{"compound": "RuPt2Ni2Ga5", "space_group": "P4mm", "method": "MVS", "density of electronic states g(E) within roughly 0.2 eV on either side of the Fermi level [states/eV per atom]": 0.371}
{"compound": "tetragonal AuNiP", "space_group": "P4/nmm", "system": "using the RhNiP cell parameters", "method": "r²SCAN", "density of electronic states g(E) within roughly 0.2 eV on either side of the Fermi level [states/eV per atom]": 0.539, "elastic stiffness coefficient c11 [GPa]": 394.9, "elastic stiffness coefficient c12 [GPa]": 346.2, "elastic stiffness coefficient c13 [GPa]": 286.1, "elastic stiffness coefficient c33 [GPa]": 474.4, "elastic stiffness coefficient c44 [GPa]": -24.42}
{"compound": "B19 TiPd", "space_group": "Pmma", "method": "HSE06", "density of electronic states g(E) within roughly 0.2 eV on either side of the Fermi level [states/eV per atom]": 0.782, "average electron speed at the Fermi level [10⁵ m/s]": 3.858}
{"compound": "cubic Pt7Ag", "space_group": "Fm-3m", "method": "HSE12", "density of electronic states g(E) within roughly 0.2 eV on either side of the Fermi level [states/eV per atom]": 0.738}
{"compound": "TaRhCu2Ni2", "space_group": "Imm2", "method": "PBEsol", "density of electronic states g(E) within roughly 0.2 eV on either side of the Fermi level [states/eV per atom]": 0.670, "modulus of rigidity (Hill average) [GPa]": 108.2, "Hill-averaged Young's modulus [GPa]": 282.1, "Poisson's ratio (Voigt–Reuss–Hill average)": 0.304, "polycrystalline longitudinal sound velocity [km/s]": 5.640, "polycrystalline transverse sound velocity [km/s]": 2.993}
{"compound": "tetragonal V3Nb2Al", "space_group": "P4/mmm", "method": "r²SCAN", "density of electronic states g(E) within roughly 0.2 eV on either side of the Fermi level [states/eV per atom]": 0.935, "modulus of rigidity (Hill average) [GPa]": 43.58, "Hill-averaged Young's modulus [GPa]": 120.3, "elastic stiffness coefficient c11 [GPa]": 250.6, "elastic stiffness coefficient c12 [GPa]": 137.0, "elastic stiffness coefficient c13 [GPa]": 112.8}
{"compound": "TaRuPd4", "space_group": "F-43m", "method": "PBEsol", "density of electronic states g(E) within roughly 0.2 eV on either side of the Fermi level [states/eV per atom]": 0.887, "spin polarization ratio near the Fermi energy [%]": -4.94, "modulus of rigidity (Hill average) [GPa]": 87.76, "Hill-averaged Young's modulus [GPa]": 233.5, "elastic stiffness coefficient c11 [GPa]": 344.0, "elastic stiffness coefficient c12 [GPa]": 172.6}
{"compound": "tetragonal Y5LiIn4", "space_group": "P4/mmm", "method": "PBEsol", "density of electronic states g(E) within roughly 0.2 eV on either side of the Fermi level [states/eV per atom]": 0.675}
{"compound": "tetragonal Ta2Ge", "space_group": "I4/mmm", "system": "using the Ta2Sn cell parameters", "method": "AM05", "density of electronic states g(E) within roughly 0.2 eV on either side of the Fermi level [states/eV per atom]": 0.486, "average electron speed at the Fermi level [10⁵ m/s]": 5.093}
{"compound": "tetragonal AuCu2Al", "space_group": "P4/mmm", "method": "PBEsol", "density of electronic states g(E) within roughly 0.2 eV on either side of the Fermi level [states/eV per atom]": 0.299, "average electron speed at the Fermi level [10⁵ m/s]": 10.58, "modulus of rigidity (Hill average) [GPa]": 49.69, "Hill-averaged Young's modulus [GPa]": 134.8, "elastic stiffness coefficient c11 [GPa]": 193.3, "elastic stiffness coefficient c12 [GPa]": 144.5}
{"compound": "W2Co3PtNi2", "space_group": "Pmm2", "system": "+1.5% uniaxial strain along [001]", "method": "r²SCAN", "density of electronic states g(E) within roughly 0.2 eV on either side of the Fermi level [states/eV per atom]": 0.724, "strain energy per atom [meV per atom]": 1.969, "uniaxial stress (tension positive) [GPa]": 3.249}
{"compound": "tetragonal Fe5CoPd2Ni2", "space_group": "P4/mmm", "system": "under biaxial strain of +2% in the (001) plane, other dimensions fixed", "method": "r²SCAN", "density of electronic states g(E) within roughly 0.2 eV on either side of the Fermi level [states/eV per atom]": 0.668, "spin polarization ratio near the Fermi energy [%]": -60.56, "maximum local spin moment [Bohr magnetons]": 3.324, "strain energy per atom [meV per atom]": 10.43, "mean in-plane stress (negative in compression) [GPa]": 6.566}
{"compound": "hexagonal Pt2In", "space_group": "P6_3/mmc", "system": "-1% (0001) biaxial strain", "method": "LDA (VWN)", "density of electronic states g(E) within roughly 0.2 eV on either side of the Fermi level [states/eV per atom]": 0.288}
{"compound": "rhombohedral CuMoF6", "space_group": "R-3", "method": "r²SCAN", "density of electronic states g(E) within roughly 0.2 eV on either side of the Fermi level [states/eV per atom]": 0.532, "spin polarization ratio near the Fermi energy [%]": 100, "maximum local spin moment [Bohr magnetons]": 1.391}
{"compound": "orthorhombic Zr3NiGe2Si2", "space_group": "Pmm2", "method": "r²SCAN", "density of electronic states g(E) within roughly 0.2 eV on either side of the Fermi level [states/eV per atom]": 0.351}
{"compound": "TiNbPd4", "space_group": "C2/m", "method": "PBEsol", "density of electronic states g(E) within roughly 0.2 eV on either side of the Fermi level [states/eV per atom]": 0.754, "modulus of rigidity (Hill average) [GPa]": 67.73, "Hill-averaged Young's modulus [GPa]": 182.9, "Poisson's ratio (Voigt–Reuss–Hill average)": 0.350, "polycrystalline longitudinal sound velocity [km/s]": 5.302, "polycrystalline transverse sound velocity [km/s]": 2.547}